Within r2SCAN, CsRbLa₂O₄ in P-6m2, No. 187 (-1.5% (0001) biaxial strain) (remark: without LO-TO splitting) is found to have a highest Γ-point phonon frequency of 448 1/cm.

InAl₇N₅AsP₂ in Pm, No. 6 was studied in r2SCAN+D3(BJ), where its heat of formation equals -0.80 eV/atom.